| formula | symmetry | case | theory | result |
|---|---|---|---|---|
| hexagonal Bi₂IrY₆ | P6̄2m | - | r²SCAN+rVV10 | V_zz at the Ir nucleus 22.2 ×10²¹ V/m²; EFG asymmetry parameter η at the Ir site 0.00; size of the Ir NMR quadrupolar coupling C_Q 437 MHz; highest Ir NQR frequency 219 MHz |
| VCr2Fe | F-43m | - | r²SCAN | Curie–Weiss temperature -3830 K |
| monoclinic OsLiNa₄O₆ | C2/m | 189Os Mössbauer spectrum | r²SCAN | Os Mössbauer quadrupole coupling constant e²qQ 7.03 mm/s; V_zz at the Os nucleus 9.87 ×10²¹ V/m²; EFG asymmetry parameter η at the Os site 0.57 |
| Fr3FeH6 | Fm-3m | - | r²SCAN shifted to the HSE06 gap | direct absorption onset at α = 10 μm⁻¹ 5.88 eV; absorption coefficient at 589 nm from direct transitions 0.00 per μm; ideal PCE at 0.5 μm absorber thickness (direct transitions only) 1.5 % |